First-principles data

With B2GP-PLYP-D3(BJ)//ωB97X-D3(BJ), we obtain for the gas-phase dissociative ionization e⁻ + SnCl2(OiPr) → SnCl(OiPr) + Cl⁺ + 2 e⁻ (remark: not checked against measurements) a thermochemical threshold energy at 0 K of 14.59 eV.
With r2SCAN-D4//ωB97X-D3(BJ), we obtain for the gas-phase dissociative ionization e⁻ + Sn(tBu)(NMe2) → Sn(NMe2) + tBu⁺ + 2 e⁻ (remark: not checked against measurements) a thermochemical threshold energy at 0 K of 8.41 eV.